NH2NH* → NHNH* + H* on Mo(321); optB88-vdW//rev-vdW-DF2 (remark: the same calculation in rev-vdW-DF2 missed its lab check); barrier height from the adsorbed reactant to the transition state 0.88 eV